DFT results

Formula & System & Functional & Remark & Hf 4f7/2 BE (vs. E$_{vac}$ of the adsorbate-free surface, one-point calibration to experiment) [eV] \\
\hline
fluorinated monoclinic HfO$_{2}$(001) surface with 7.6 bridging F atoms per nm² & surface Hf atom (bonded to 4 O and 2 F, and to F of the adsorbate; 0.9 Å below the adsorbate-free surface's top heavy atom) beside reacted MoF6 (split into F5Mo (on Hf and O) and F (on Hf)), coverage 0.95 per nm² & PBEsol ΔSCF on r2SCAN+rVV10 geometries & its lab check passed, but had no case like this; one of several forms of this termination; the surface is metastable, as it has a lower form; its calibration, in a metal, may not carry over; other products may be lower; less sure for a transition metal in a compound & 22.84 \\